DFT results

According to r2SCAN+rVV10, the reaction [C5H6O2]H* + MoO2Cl2 → [C5H6O2]MoOCl2(OH)* at a full inhibitor layer of acetylacetone (enol) (bound by Hacac → C5H7O2* + ½ H2; 2.5 per nm²) on clean (0001) facet of Ru (1.57 nm² cell) (remark: not checked against measurements) has a transition-state level, with the zero of energy at the separated reactants of -1.24 eV and a ΔE_rxn (separated reactants → adsorbed products) of -2.57 eV.
According to r2SCAN+rVV10, the reaction Mo(NtBu)2(NMe2)2 → Mo(NtBu)(NMe2)2* + NtBu* (Mo(NtBu)2(NMe2)2 = bis(tert-butylimido)bis(dimethylamido)molybdenum) at a full inhibitor layer of acetic acid (bound by AcOH → C2H3O2* + ½ H2; 7.4 per nm²), less one molecule per cell, on clean (110) facet of W (1.48 nm² cell) (remark: not checked against measurements; a surface atom is drawn up, over an unknown barrier; from a constrained structure, not a true saddle; the inhibitors move aside, over an unknown barrier) has a transition-state level, with the zero of energy at the separated reactants of 8.14 eV, an activation barrier relative to the adsorbed state of 8.75 eV and a TS energy on the inhibited surface relative to that on the uninhibited surface, each at its best site of 13.32 eV.
At the r2SCAN+rVV10 level, the reaction RuO4 → RuO4* (in which the surface's Si-N bond parts) at a full inhibitor layer of benzenethiol (bound by PhSH + NH2* → C6H5S* + NH3; 3.4 per nm²) on a-Si3N4 with an areal density of 4.3 per nm² for NH2 and 4.3 per nm² for NH (1.16 nm² cell) (remark: not checked against measurements; from a constrained structure, not a true saddle; its edge-sharing tetrahedra may be unusually reactive; one patch of a glass that a learned potential made; the slab has a lower form) shows a transition-state level, with the zero of energy at the separated reactants of 2.49 eV, an activation barrier relative to the adsorbed state of 2.86 eV and a TS energy on the inhibited surface relative to that on the uninhibited surface, each at its best site of 2.09 eV.
According to optB88-vdW//r2SCAN+rVV10, the reaction [C4H9S]* + HfCp(NMe2)3 → NMe2* + [C4H9S]Hf(C5H5)(NMe2)2 (HfCp(NMe2)3 = (cyclopentadienyl)tris(dimethylamido)hafnium) at a full inhibitor layer of butanethiol (bound by BuSH + OH* → C4H9S* + H2O; 3.3 per nm²) on a-HfO2 (6.7 OH/nm²) (1.19 nm² cell) (remark: not checked against measurements; from a constrained structure, not a true saddle; one patch of a glass that a learned potential made) has a transition-state level, with the zero of energy at the separated reactants of 0.31 eV and an activation barrier relative to the adsorbed state of 1.39 eV.
At the optB88-vdW//r2SCAN+rVV10 level, the reaction O-[C2H6ClSi]* + HfCl4 → O-HfCl3* + [C2H6ClSi]Cl at a full inhibitor layer of dichlorodimethylsilane (bound by SiMe2Cl2 + H* → SiC2H6Cl* + HCl; 2.8 per nm²), less one molecule per cell, on amorphous SiO2 with 4.1 OH per nm² (1.45 nm² cell) (remark: not checked against measurements; one patch of a glass that a learned potential made; the slab has a lower form) shows a transition-state level, with the zero of energy at the separated reactants of 1.13 eV, an activation barrier relative to the adsorbed state of 2.10 eV, a ΔE_rxn (separated reactants → adsorbed products) of -0.09 eV and a ΔE, separated reactants → separated products of -0.04 eV.
At the rev-vdW-DF2//r2SCAN+rVV10 level, the reaction [C6H5N]H* + Hf(NO3)4 → [C6H5N]Hf(NO3)3* + HNO3 at a full inhibitor layer of aniline (bound by aniline → C6H6N* + ½ H2; 5.4 per nm²) on clean (111) facet of Cu (1.48 nm² cell) (remark: not checked against measurements; a lower path may exist; from a constrained structure, not a true saddle) shows a transition-state level, with the zero of energy at the separated reactants of 7.59 eV and an activation barrier relative to the adsorbed state of 8.06 eV.
At the r2SCAN+rVV10 level, the reaction Mo(NtBu)2(NMe2)2 → Mo(NtBu)2(NMe2)* + NMe2* (Mo(NtBu)2(NMe2)2 = bis(tert-butylimido)bis(dimethylamido)molybdenum) at a full inhibitor layer of aniline (bound by aniline → C6H6N* + ½ H2; 4.5 per nm²), less one molecule per cell, on clean TiN(100) (1.78 nm² cell) (remark: not checked against measurements; a higher saddle may lie on the way; from a constrained structure, not a true saddle; the inhibitors move aside, over an unknown barrier) shows a transition-state level, with the zero of energy at the separated reactants of 2.21 eV, an activation barrier relative to the adsorbed state of 2.95 eV and a TS energy on the inhibited surface relative to that on the uninhibited surface, each at its best site of 5.24 eV.
At the r2SCAN+rVV10 level, the reaction O-H* + MoCp2H2 → O-MoH2(C5H5)* + CpH (MoCp2H2 = bis(cyclopentadienyl)dihydridomolybdenum) at a full inhibitor layer of bis(dimethylamino)dimethylsilane (bound by SiMe2(NMe2)2 + H* → SiC4H12N* + C2H7N; 1.8 per nm²) on a-Al2O3 (7.2 OH/nm²) (1.11 nm² cell) (remark: not checked against measurements; one patch of a glass that a learned potential made; the slab has a lower form) shows a transition-state level, with the zero of energy at the separated reactants of 1.98 eV, an activation barrier relative to the adsorbed state of 2.57 eV, a TS energy on the inhibited surface relative to that on the uninhibited surface, each at its best site of 1.37 eV, a ΔE_rxn (separated reactants → adsorbed products) of 1.16 eV and a ΔE, separated reactants → separated products of 1.41 eV.
At the rev-vdW-DF2 on r2SCAN+rVV10 geometries level, the reaction Si-N + H2 → Si-H + H-N of one molecule with one Si-N bond in SiN:H (amorphous, H content 20 at.%, model Si44N62H26) (lowest found in a search over such bonds) (remark: barely checked against measurements; the glass is a bond-switching model; probably about 0.2 eV too low, to judge by coupled cluster on molecules; the attacked bond doesn't fully break) shows an energy of the transition state with respect to the separated reactants (free molecule and glass) of 1.29 eV.
According to r2SCAN+rVV10, the reaction MoO2Cl2 → MoO2Cl* + Cl* at a full inhibitor layer of 1-hexyne (bound by BuCCH → C6H9* + ½ H2; 5.9 per nm²), less one molecule per cell, on clean (110) facet of Mo (1.54 nm² cell) (remark: not checked against measurements; from a constrained structure, not a true saddle; the top may be a constrained point on the way into the layer) has a transition-state level, with the zero of energy at the separated reactants of -0.10 eV.
At the r2SCAN+rVV10 level, the reaction [C4H7O]* + Ru(tmm)(CO)3 → [C4H7O]Ru(tmm)(CO)2* + CO (Ru(tmm)(CO)3 = tricarbonyl(trimethylenemethane)ruthenium) at a full inhibitor layer of butanal (bound by butanal → C4H7O* + H*; 3.8 per nm²), less one molecule per cell, on bare (001) face of TiSi2 in the C54 structure (Strukturbericht notation) (1.57 nm² cell) (remark: not checked against measurements; a spectator ligand has slipped on or left its metal; the slab has a lower form) shows a transition-state level, with the zero of energy at the separated reactants of 0.86 eV, an activation barrier relative to the adsorbed state of 1.54 eV and a ΔE_rxn (separated reactants → adsorbed products) of 0.81 eV.
At the optB88-vdW//r2SCAN+rVV10 level, the reaction MoCl5 → MoCl4* + Cl* at a full inhibitor layer of aniline (bound by aniline → aniline*; 1.8 per nm²), less one molecule per cell, on clean (111) facet of Pt (1.67 nm² cell) (remark: not checked against measurements) shows a transition-state level, with the zero of energy at the separated reactants of -2.91 eV, an activation barrier relative to the adsorbed state of 0.12 eV and a TS energy on the inhibited surface relative to that on the uninhibited surface, each at its best site of -0.57 eV.
According to r2SCAN on r2SCAN+rVV10 geometries, the reaction Si-O + HF → Si-F + H-O of one molecule with one Si-O bond in Si4O5N2 glass (at one 1.64 Å bond picked for a low transition state, with the attacked Si bonded to 3 O and 1 N, and the leaving O to 2 Si at an angle of 94° to the bond) (remark: barely checked against measurements; a learned potential made the glass; probably about 0.2 eV too low, to judge by coupled cluster on molecules) has an energy of the transition state with respect to the separated reactants (free molecule and glass) of 0.25 eV and an energy barrier relative to the most stable pre-reaction complex at the bond of 0.65 eV.